Simulation summary

compound & space group & method & remark & result \\
\hline
Zr5Ge3O16 & I-4 & DFT-r2SCAN & - & net magnetic moment μ 0.0 μB per atom \\
Ru8 Sn5 Ta3 & #123 & DFT-r2SCAN & - & ΔH$_{f}$ -0.3 eV atom⁻¹ \\
O6 Te2 Zr1 & #4 & DFT-r2SCAN & - & modulus of elasticity in shear 24 GPa; tensile modulus 55 GPa \\
(010) Sb2 Se3 surface & #14 & r²SCAN+rVV10 & - & surface energy per unit area 0.2 J m⁻² \\
As1 Li4 Sb3 Sr4 & #31 & r²SCAN+rVV10 & - & cell volume per atom 26 Å³ per atom \\
Mg3Sc6Hf2Te16 & P-3m1 & r²SCAN+rVV10 & - & net magnetic moment μ 0.0 μB per atom \\
Al2 C2 Mg1 & #186 & DFT-r2SCAN & - & mass per unit volume 2.79 g cm⁻³; E$_{compound}$ − E$_{competing}$ phases -39 meV atom⁻¹; cohesion energy 5.02 eV atom⁻¹ \\
Pd1 Pt5 & #164 & DFT-r2SCAN & - & cell volume per atom 15 Å³ per atom \\
Fe3 Ni1 Zr2 & #51 & DFT-r2SCAN & - & mean E$_{vac}$ for a set of vacancies 2.11 eV \\
(100) Cs1 Hf1 O5 V1 surface & #33 & DFT-r2SCAN & may be polar & surface energy per unit area 0.8 J m⁻² \\
Ag4 Al4 Ge1 Te16 Zn7 & #81 & DFT-HSE06 & - & calculated energy gap 1.0 eV \\
Nb4Al & Fmmm & DFT-r2SCAN & - & mass per unit volume 7.54 g cm⁻³; E$_{compound}$ − E$_{competing}$ phases 85 meV atom⁻¹; cohesion energy 5.97 eV atom⁻¹; total density of states (TDOS) at E$_{F}$ 0.84 per eV per atom \\
Cd5Be2O7 & Cc & DFT-HSE06 & - & calculated energy gap 2.1 eV \\
YMgPd2 & Fm-3m & DFT-r2SCAN & - & ΔH$_{f}$ -0.8 eV atom⁻¹ \\
As1 O8 V1 Y2 & #119 & DFT-r2SCAN & - & ΔH$_{f}$ -3.0 eV atom⁻¹ \\
Ca2InNb3O10 & P21 & DFT-r2SCAN & - & mass per unit volume 4.64 g cm⁻³; E$_{compound}$ − E$_{competing}$ phases 59 meV atom⁻¹; cohesion energy 6.29 eV atom⁻¹ \\